Calculated properties

Ba2HfTiO6 (space group P4mm), substitutional N impurity at the O site, 1b site (0.5, 0.5, 0.96)
functional: r²SCAN with HSE06 band edges
remark: further charges may be stable
zero-phonon line energy E_ZPL for capture of an electron by the defect with charge 0: 2.45 eV
Franck-Condon shift d_FC for capture of an electron by a center of charge 0: 1.15 eV
average phonon energy for electron capture in charge state 0: 62 meV
lower-bound estimate of the Huang–Rhys parameter S for electron trapping in charge state 0: 18.6
classical energy barrier to non-radiative electron capture by the defect in charge state 0: 0.36 eV
luminescence peak if a centre of charge 0 captures an electron radiatively: 1.30 eV

Bi4Ta2O11 (space group P-1), substitutional Cl impurity at the O site, 2i Wyckoff site with reduced coordinates (0.09, 0.61, 0.12)
functional: r²SCAN with HSE06 band edges
zero-phonon line for hole capture in charge state -1: 2.83 eV
lattice reorganization energy λ (h⁺ capture, initial q = -1): 0.73 eV
mean phonon energy of the q → q + 1 hole-capture transition with q = -1: 43 meV
crossing-point barrier for nonradiative multiphonon hole capture by the center in charge state -1: 1.49 eV
luminescence band maximum for radiative capture of a hole by the defect with charge -1: 2.09 eV
photoluminescence linewidth at room temperature for recombination of a valence-band hole with the defect in charge state -1: 0.51 eV